DFT results

## UY$_3$Tl$_3$Te$_8$ (R$\bar{3}$m, #166)
r2SCAN+rVV10 results
site moments (U): 2.18 μB

## Bi2MnPdO6 (R3)
r2SCAN+U results
electron effective mass: 1.30 m_e

## Na2HfSe2S (C2/m)
DFT (r2SCAN) results
distance to the next valence band: 0.03 eV

## La4AlSi3 (Pmm2)
DFT (r2SCAN) results
formation energy: -0.73 eV/atom

## PbB$_2$O$_3$F$_2$ (P31m, #157)
DFT (r2SCAN) results
electrons per atom (filled shells, Pb 6s): 1.9
band centre from the valence band top (filled shells, Pb 6s): -4.33 eV
electrons per atom (filled shells, Pb 6p): 0.8
band centre from the valence band top (filled shells, Pb 6p): -2.77 eV
electrons per atom (filled shells, B 2p): 1.0
band centre from the valence band top (filled shells, B 2p): -5.57 eV

## Ta4WC5 (R-3m)
DFT (r2SCAN) results
calculated band gap with spin-orbit coupling: 0.00 eV

## In$_5$Sc$_4$Ca (P4/mmm, #123)
DFT (r2SCAN) results
plasma frequency: 3.09 eV
rms Fermi velocity: 3.97 ×10⁵ m/s
resistivity times mean free path: 24.4 ×10⁻¹⁶ Ω m²
lowest plasma frequency: 2.22 eV
highest plasma frequency: 3.44 eV
resistivity times mean free path along best axis: 19.6 ×10⁻¹⁶ Ω m²

## GaZr$_2$C (P6$_3$/mmc, #194)
DFT (r2SCAN) results
volume: 17.0 Å³/atom

## UPO$_4$F$_2$ (Pmmn, #59)
r2SCAN+rVV10 results
sizes of spin moments (with spin-orbit coupling, U): 0.78 μB

## Rb2SrNp2O7 (I4/mmm)
r2SCAN+U results
energy above hull: 41 meV/atom
density: 6.60 g/cm³

## Pd2Pt5Al (I4/mmm)
DFT (r2SCAN) results
reflectance (450 nm): 66 %
reflectance (550 nm): 71 %
reflectance (633 nm): 72 %
reflectance (650 nm): 72 %

## Rb2TlFeO4 (I-4)
r2SCAN+U results
magnetic moment: 0.00 μB/atom